Computed values

Crystal; Case; Functional; Remark; sum of C atomic spin populations [electrons]; sum of Fe atomic spin populations [electrons]; sum of Si atomic spin populations [electrons]
zinc blende CSi; Fe at the Si position (Fe_Si), 3C, charge +2, S = 1, approximate T_d symmetry; PBEsol on HSE06 geometries; may be spin-contaminated; 0.10; 1.70; 0.20